* Sc4Ga2O (Fd-3m), temperature: 300, grain: 20: Boltzmann equation in PBEsol (remark: without scattering by electrons; metallic, and in good metals electrons carry most of the heat; the lattice part leaves out scattering by electrons, so may be too high) mean lattice thermal conductivity at 300 K by the Boltzmann equation in PBEsol 2.27 W/(m K), lattice thermal conductivity in its worst direction at 300 K by the Boltzmann equation in PBEsol 2.27 W/(m K), ratio of the best direction's lattice thermal conductivity to the worst's at 300 K by the Boltzmann equation in PBEsol 1.00, mean lattice thermal conductivity in grains of 20 nm at 300 K by the Boltzmann equation in PBEsol 1.27 W/(m K)
* Ga(IO₃)₃(10-11) surface (P6₃): r2SCAN meta-GGA (remark: may be polar) surface energy 0.68 J/m²
* Ba₃Ga₄ (Immm): r2SCAN+rVV10 formation energy -0.50 eV per atom
* CuNbO₃ (C2/m), element: O, site: O2: BSE on r2SCAN depth of the O K edge's first peak under the conduction band by the Bethe-Salpeter equation 1.0 eV, linear dichroism of the O K edge 5.46 Mb